Calculated properties

Crystal & Theory & Remark & Maximum energy along the proposed reaction path, relative to the separately adsorbed reactants [eV] \\
\hline
*ZrHCl$_{3}$ + *H → *ZrCl$_{3}$ + *H$_{2}$ on ZrAl$_{3}$(110) (D0₂₃, Al-terminated) & rev-vdW-DF2 & this method missed its lab check; a stray imaginary mode, so a lower structure may lie near; no saddle was found on the path & 1.05 \\